According to harmonic transition-state theory on optB88-vdW//rev-vdW-DF2, the Langmuir–Hinshelwood step NH3* + Br* → NH2* + HBr* on the (110) surface of Mo precovered with 6.2 Br per nm² (1.12 nm² cell) (remark: the same calculation in rev-vdW-DF2 missed its lab check on clean surfaces' barriers; the barrier may be too high, as the path starts above the reactants' lowest state) has a 200 °C forward rate constant per site at unit coverages, log10(k/s⁻¹) of -8.8, a 300 °C forward rate constant per site at unit coverages, log10(k/s⁻¹) of -5.0, a 400 °C forward rate constant per site at unit coverages, log10(k/s⁻¹) of -2.3 and a log10 of the reverse rate coefficient in s⁻¹ per surface site at 300 °C, for unit coverages of the reacting species of 8.1.

According to harmonic transition-state theory on r2SCAN+rVV10//rev-vdW-DF2, the reaction RuO4* → RuO3* + O* on Ru(0001) precovered with 7.9 CO per nm² (1.02 nm² cell) (remark: the same calculation in rev-vdW-DF2 missed its lab check on clean surfaces' barriers; a bond is so stretched that an adsorbate may be little more than its pieces; an adsorbed state may be short-lived; it may split as it lands; a ligand has nearly left the adsorbed molecule) has a log₁₀ of the forward rate constant k_f (s⁻¹) at 200 °C of 12.7, a log₁₀ of the forward rate constant k_f (s⁻¹) at 300 °C of 12.7 and a log₁₀ of the forward rate constant k_f (s⁻¹) at 400 °C of 12.7.